Calculated properties

1. W2N (tungsten nitride) in I4_1/amd, Ga hopping between interstitial positions: r2SCAN Bader charge on Ga at the saddle point -0.13 e, local magnetic moment on Ga in the transition state 0 μ_B, V_rel (saddle point) 26.0 Å^3, minimum Ga-W distance at the transition state 2.22 Å, minimum Ga-N distance at the transition state 2.58 Å
2. a-HfSiO4, reaction Hf-O + H2S → Hf-SH + H-O of one molecule with one Hf-O bond, at one 2 Å bond picked for a low transition state, with the attacked Hf bonded to 6 O, and the leaving O to 1 Si and 1 Hf at an angle of 164° to the bond, with the molecule beside it, before it reacts: r2SCAN+rVV10 (remark: a learned potential made the glass; other bonds change too) Bader charge on Hf at the site of attack 2.66 e, Bader charge on the leaving O atom -1.50 e, atoms-in-molecules (AIM) net charge of the molecule's sulfur -0.28 e, Bader charge of the transferred hydrogen 0.08 e
3. rearranged form of amorphous HfO2 with F, then modified (O replaced by 2 F: 3.3 per nm²), recoil ejection of HfF from the surface, HfF kicked collectively along the outward normal, 1 Hf–O + 5 Hf–F bonds to the surface, Hf depth 2.21 Å below the top atom, cell area 1.19 nm², 0 K: r2SCAN (remark: not checked against measurements; a learned potential made the glass) energy required to fully detach neutral HfF without re-optimisation of either fragment 21.73 eV
4. rutile SnO2, Ga on the Sn site next to Al on the Sn site, charge -1, spin 1/2, about Cs symmetry, nucleus: Sn with 6 O at 2.04 to 2.19 Å, 2.19 Å from the atom with the most spin: HSE06 (remark: the isotropic part lacks core polarization) ¹¹⁹Sn isotropic hyperfine parameter 145 MHz, A_dip(¹¹⁹Sn) (A∥ = A_iso + 2A_dip) 7.84 MHz
5. a shorted capacitor of wurtzite Al0.67Sc0.33N (0001) between Ti-ended TiN(111) electrodes, 8 cation planes thick, ordered alloy with zigzag chains of the rarer cation, rock-salt TiN strained to fit the film, abrupt single-domain model, with Al in place of all the outermost cations at its top interface, at the bottom electrode: PBEsol with a finer k-mesh on r2SCAN+rVV10 geometries (remark: the same calculation in r2SCAN+rVV10 missed its lab check; the electrode is strained by up to 5.6%; includes any change in the interface's bonding) electron barrier change ΔΦn upon polarization switching (away from the electrode minus toward it) -1.14 eV
6. gaseous ZrI4, name: zirconium tetraiodide: binary-encounter-Bethe (BEB) theory on G0W0 levels//ωB97X-D3(BJ) (remark: not checked against measurements) peak electron-impact total ionization cross section (TICS) 26.6 Å², electron energy E_max at peak ionization cross section 54 eV
7. AlSb in F-43m, Mn on Al's site, charge -1, 5 unpaired electrons, no free-carrier scattering, 1e20 defects/cm³: PBEsol (partly with r2SCAN force constants) + T-matrix and Boltzmann transport (remark: the same calculation in r2SCAN missed its lab check on dopants that give free carriers; leaves out scattering by the defect's spin or reorientation) lattice thermal conductivity at 300 K with defect scattering from the mass difference only 37.8 W/(m·K)
8. rock salt GaN with Be on 8.33% of the cation sites and Zr on 8.33% of the cation sites, stress-free, one quasi-random Ga40Be4Zr4N48 cell: HSE06 on r2SCAN+rVV10 geometries (remark: this method missed its lab check) computed bandgap (counting any defect levels) 2.54 eV
9. gas-phase conversion of Mo(NH2)2Cl2 to Mo(NH2)3Cl via protonolysis by NH3 with release of HCl: collision-limit rate theory on PBE0-D3(BJ)//ωB97X-D3(BJ) (remark: the same calculation in ωB97M-V missed its lab check on rates; no saddle was found, and the real rate may be far lower; the pair may be trapped as a complex) upper bound on log10 k_HPL at 100 °C (k in cm³/molecule/s) -20.4, upper bound on log10 k_HPL at 200 °C (k in cm³/molecule/s) -18.0, upper bound on log10 k_HPL at 300 °C (k in cm³/molecule/s) -16.5, upper bound on log10 k_HPL at 400 °C (k in cm³/molecule/s) -15.3
10. Hf0.5Zr0.5O2(001) thin-film capacitor (polar Pca2_1 phase) with TaN(001) electrodes at zero bias (short circuit), tFE = 8 cation layers, ordered cations, B1-TaN strained to the FE lattice, abrupt monodomain model, P vs. cubic fluorite: TASK on r2SCAN+rVV10 geometries (remark: the same calculation in r2SCAN+rVV10 missed its lab check; the electrode is strained by up to 6.9%; includes any change in the interface's bonding) electron barrier change ΔΦn upon polarization switching (away from the electrode minus toward it) 0.61 eV
11. a-Al2O3/a-In3GaZn2O8 stack, Al atom (bonded to 5 O at 1.85 to 1.93 Å; 2.3 Å from the defect's centre; 0.7 Å into the amorphous Al2O3 from the interface) at an O vacancy (charge 0; 0.4 Å into the amorphous Al2O3 from the interface) in a stack: r2SCAN ΔSCF on HSE06 geometries (remark: atoms' shifts narrowly missed their lab check; one small model of the interface; the frozen core made Al's shifts 12% off in test molecules) Al 2p BE shift (reference: mean peak position inside the amorphous Al2O3, defect absent) 0.49 eV
12. amorphous oxide with a metal composition of In:Ga:Zn = 2:1:3, O atom (of a hydroxyl; neighbours In at 2.12 Å (which has 5 O), Zn at 2.24 Å (5 O), In at 2.28 Å (6 O); H at 1.009 Å; 1.01 Å from the defect) at interstitial H (charge +1; as a hydroxyl; nearest metals Zn at 2.5 Å, In at 2.7 Å, In at 2.7 Å, In at 2.7 Å and Zn at 2.9 Å): r2SCAN with a full core hole (remark: such values missed their lab check; a learned potential made the glass; includes a lasting rearrangement of the glass) ΔE_onset (O K-edge XAS, relative to the same atom without the defect) 1.73 eV, defect-induced shift of the same atom's O K-edge absorption centroid 1.24 eV
13. a-SiO2 terminated by OH at an areal density of 4.1 nm⁻², band of the antisymmetric deformation of CH3 bonded to C (mixed with the scissor of CH2 bonded to C and N; 5 modes per cell) at the reacting site after the step O-H* + SiMe3(NEt2) → O-SiMe2(NEt2)* + CH4, lateral cell size 1.5 nm²: r2SCAN+rVV10 (remark: not checked against measurements; one small patch, and a learned potential made the glass; the product may have lower forms) infrared intensity per cell for polarization perpendicular to the surface 8.7 km/mol
14. corundum (Al2O3), N on the O site next to Ga on the Al site, charge 0, spin 1/2, about C1 symmetry, nucleus: Ga with 1 N at 1.89 Å and 5 O at 1.90 to 2.09 Å, part of the defect, 1.89 Å from the atom with the most spin: r2SCAN on HSE06 geometries (remark: the isotropic part lacks core polarization; in a test radical the isotropic part was over 25% off the all-electron value) A_iso(⁶⁹Ga) -93.5 MHz, ⁶⁹Ga anisotropic hyperfine parameter b (A∥ = a + 2b) 3.98 MHz
15. substitutionally Ge-doped MgZnO2 (Pmc21, 12.5% of Mg sites, 2.6×10²¹ cm⁻³), periodically doped ordered alloy, neutral impurities, r2SCAN cell parameters from before doping, excluding SOC: LAK on r2SCAN geometries (remark: not checked against measurements; the host is distorted throughout the cell; the valence band edge is ill-defined) computed lowest in-gap impurity band centre, E − E_VBM 0.17 eV, computed onset of the lowest impurity band in the gap relative to E_VBM 0.08 eV, computed E_top − E_VBM of the lowest in-gap impurity band 0.25 eV, lowest gap impurity band occupation 100 %, germanium share of the lowest impurity-derived band in the band gap 0.0 %, Ge neighbor projection of the lowest in-gap impurity band 23 %
16. Si-O bond-breaking step in wet etching of low-k SiCOH (modeled by the Si(CH3)(OH)2-OSiH3 cluster) by HF in water, 6 additional explicit H₂O, etchant at 1 mol L⁻¹, associative reaction path: ωB97M-V/SMD//B3LYP-D4 (remark: this method missed its lab check) Eel(reactant complex) − Eel(separated reactants) -51.4 kJ mol⁻¹, electronic energy of the first saddle point (Si–F bond formation) measured from the separated reactants -11.2 kJ mol⁻¹, Eel(adduct intermediate) − Eel(separated reactants) -27.5 kJ mol⁻¹, electronic energy of the second transition state (Si–O bond breaking with hydrogen transfer) with respect to the isolated reactants -19.5 kJ mol⁻¹, electronic energy of the exit-channel complex relative to the separated-reactant asymptote -62.1 kJ mol⁻¹
17. a-GaZnO (Ga:Zn = 1:5), O atom (of those within 4 Å) whose 1s level changes most at an O vacancy (charge 0): HSE06 ΔSCF on r2SCAN geometries (remark: not checked against measurements; a learned potential made the glass; some sites include a lasting rearrangement of the glass) O 1s BE shift vs. the defect-free film's O mean (average of the 3 sites with 3 Zn as bonded neighbors) -0.71 eV, O 1s BE shift vs. the defect-free film's O mean (average of the 9 sites with 4 Zn as bonded neighbors) -0.21 eV
18. GaAs(110) clean surface, reaction H2S(g) → SH* + H* (dissociative adsorption; SH goes to the Ga atom and H to the As atom) at two top atoms that face each other across a trough (bare Ga and bare As), 1.35 nm² slab cell: rev-vdW-DF2//r2SCAN+rVV10 (remark: r2SCAN+rVV10 missed its lab check on barriers) barrier height referenced to the adsorbed state 0.30 eV, ΔETS with reactants at infinite separation as reference -0.44 eV, energy barrier of the reverse step 0.10 eV
19. W in Pm-3n, He interstitial, other low-energy He position, CN = 4 (W), 1.61 Å to the nearest regular W lattice site: r2SCAN (remark: rough, from a coarse k-mesh) defect relaxation volume 5.6 Å^3
20. water attack on cluster-modeled AlN (Al(OH)2(H2O)-NH2) with Al-N bond rupture in aqueous solution, microsolvated by 3 additional waters, hydrolysis in pure water: r2SCAN-D4/SMD//B3LYP-D4 (remark: this method missed its lab check; the change with temperature is unreliable; the metal has fewer neighbors than in many solids, so may react far more easily than its film; the metal may hold too few waters; ωB97M-V's barriers on metals are below measured ones) lg(k/s⁻¹) per bond from Eyring theory in pure H2O at 80 °C 7.7, lg(k/s⁻¹) per bond from Eyring theory in pure H2O at 160 °C 7.3
21. In_Mo in MoSi2(10-11) (hexagonal, Si termination, site depth 1.2 Å), In shifts off the site during geometry optimization: rev-vdW-DF2 z(In) − z(top atoms of clean surface) 0.06 Å, off-center displacement of In 1.38 Å, minimum In–Si interatomic distance 2.73 Å, minimum In–Mo interatomic distance 3.13 Å, partial charge on In from Bader analysis 0.36 e, largest shift in a host atom's position 0.44 Å
22. In vacancy near the interface of Al2O3 on In-terminated InP(001), 0.2 Å into the InP from interface 1, the upper cation-terminated (001) face of InP against Al2O3, at a site bonded to 3 O + 2 P, Fermi level at the VBM of InP, against tetragonal In: r2SCAN (remark: one site in one model; the defect moves or rebonds away from this site; includes a wider rearrangement of the stack; not checked against measurements) formation energy of the defect with charge q = +1 2.04 eV
23. amorphous oxide with a metal composition of In:Ga:Zn = 3:2:1, O atom (bonded to 3 In; 2.94 Å from the defect) at an O vacancy (charge +2; the missing O was bonded to 4 In; nearest metals In at 2.4 Å, In at 2.4 Å, In at 2.6 Å, In at 2.7 Å and Ga at 3.3 Å): HSE06 on r2SCAN geometries (remark: such values missed their lab check; a learned potential made the glass; includes a lasting rearrangement of the glass) ¹⁷O quadrupolar coupling constant C_Q 5.88 MHz
24. amorphous oxide with a metal composition of In:Ga:Zn = 2:3:1, Ga atom (bonded to 4 O; 3.93 Å from the defect) at an O vacancy with one H 6.0 Å away (charge -1; as H on metal; the missing O was bonded to 1 In and 2 Ga; the metals nearest to the vacant site are In at 2.0 Å, Zn at 2.3 Å, Ga at 2.5 Å, Ga at 3.0 Å and In at 3.1 Å): r2SCAN (remark: not checked against measurements; a learned potential made the glass; it may ionize in a larger cell; metals trap two of the electrons, and in HSE06 such forms are almost never as stable as charge +1; without the cell's charged background, about 0.2 eV higher per unit of positive charge; with the core hole its sign may differ) initial-state contribution to the Ga 1s binding energy shift from the average over Ga atoms in the defect-free film 0.10 eV, Ga 1s binding energy shift in the initial-state approximation, relative to the same atom without the defect 0.17 eV